Simulation summary

According to DFT-PBEsol, SnMnO4 in P21/c, #14 has a formation energy per atom of -1.72 eV/atom.
According to SevenNet-0 (machine-learned potential), La2SbSe in Fd-3m, #227 has a formation energy per atom of -1.66 eV/atom.
At the DFT-PBEsol level, Ni3ZnAg2Cu9 in Cm, #8 shows a formation energy per atom of 0.06 eV/atom.
At the SCAN+rVV10 level, NaSrSb in P63/mmc, #194 shows a formation energy per atom of -0.87 eV/atom.
At the DFT-PBEsol level, Sr2LuRuO6 in P4/mmm (remark: not the ground state) shows a formation energy per atom of -2.38 eV/atom.
According to PET-OMAD-S (machine-learned potential), In5Sn3 in P4/mmm, #123 (remark: doubtful: it relaxed to a cell whose proportions differ from the given one's by over 8%) has a formation energy per atom of 0.00 eV/atom.
At the MS0 level, Ga5B2P4Sb3 in R3m, #160 (remark: doubtful: it includes the strain energy of another functional's geometry) shows a formation energy per atom of -0.11 eV/atom.
At the PET-OMat-S+D3(BJ) (machine-learned potential) level, C18H12N4 in P-1 shows a formation energy per atom of 0.05 eV/atom.